MoBr4 adsorbed on Mo(321) by detailed balance with unit sticking on optB88-vdW//rev-vdW-DF2 (remark: the same calculation in rev-vdW-DF2 missed its lab check on binding energies) => log10 of the rate constant for desorption in s⁻¹ at 200 °C -50.0, log10 of the rate constant for desorption in s⁻¹ at 300 °C -38.2, log10 of the rate constant for desorption in s⁻¹ at 400 °C -29.9
CoCp(CO)2 adsorbed on Co/Si-terminated CoSi(100) by detailed balance with unit sticking on r2SCAN+rVV10//rev-vdW-DF2 (remark: the same calculation in rev-vdW-DF2 missed its lab check on binding energies; the slab's lower magnetic state isn't used) => log10 of the rate constant for desorption in s⁻¹ at 200 °C -7.7, log10 of the rate constant for desorption in s⁻¹ at 300 °C -3.2, log10 of the rate constant for desorption in s⁻¹ at 400 °C -0.1